Calculations on a substitutional Ca impurity at the Hf site in monoclinic hafnium oxide (P2_1/c) (charge -1, spin 1/2, about C1 symmetry, nucleus: Hf with 7 O at 2.04 to 2.20 Å, 2.09 Å from the atom with the most spin) with DFT-HSE06 (remark: this charge is never the stable one; the isotropic part lacks core polarization) yield a ¹⁷⁷Hf isotropic hyperfine parameter a_iso of -21.6 MHz and a dipolar ¹⁷⁷Hf hyperfine coupling constant T (A∥ = a_iso + 2T) of -0.81 MHz.